DFT results

Crystal  Space group  Functional  B_0 [GPa]
Pt4Sr5  #12  MACE-MPA-0 (machine-learned potential)  37
AlGaNSb  #26  PBEsol  88
Fe5Si  P-3m1  PET-OMat-S (machine-learned potential)  166
SrMg2P2O8  P-3  MACE-MPA-0 (machine-learned potential)  71
Pb4PdPt  #123  PET-OMat-S (machine-learned potential)  60
Co7Mn  #187  MEAM (force field)  193
Pt4CdCa2Ge3  #115  MACE-MPA-0 (machine-learned potential)  87
Cr2BaO5  #59  CHGNet 0.3.0 (machine-learned potential)  50